r2SCAN+rVV10 run on C8H14AgNO5S in P-1, triclinic finished: minimum O–H interatomic distance = 0.97 angstrom, minimum N–H interatomic distance = 1.02 angstrom, minimum C–H interatomic distance = 1.09 angstrom, NN C–C separation = 1.39 angstrom, minimum O–S interatomic distance = 1.46 angstrom, minimum Ag–N interatomic distance = 2.18 angstrom
r²SCAN run on In2Mg3Sn in P4/mmm, tetragonal finished: elastic stiffness constant C11 = 78.4 GPa, elastic stiffness constant C12 = 35.2 GPa, elastic stiffness constant C13 = 30.4 GPa, elastic stiffness constant C33 = 87.5 GPa, elastic stiffness constant C44 = 14.2 GPa, elastic stiffness constant C66 = 17.7 GPa